{"formula": "tetragonal CuGa2AsTe2", "sg": "I-4m2", "case": "hole carriers", "xc": "r²SCAN + SOC", "remark": "The undoped crystal's own electrons and holes change the coefficient by 10 μV/K or more up to 10¹⁹ per cm³ at 600 K and up to 10¹⁹ at 900 K, and the second set's often at heavier doping and lower temperature too. Those values, of which some even have their sign reversed, hang on the gap, and on giving electrons and holes the same relaxation time. r2SCAN usually makes a gap too narrow. HSE06 gives these bands a gap of 0.77 eV", "absolute Seebeck coefficient S(T = 900 K) at doping level N = 1e+18 cm⁻³ [μV/K]": -152, "absolute Seebeck coefficient S(T = 900 K) at doping level N = 1e+19 cm⁻³ [μV/K]": 138, "absolute Seebeck coefficient S(T = 900 K) at doping level N = 1e+20 cm⁻³ [μV/K]": 237, "absolute Seebeck coefficient S(T = 900 K) at doping level N = 1e+21 cm⁻³ [μV/K]": 116}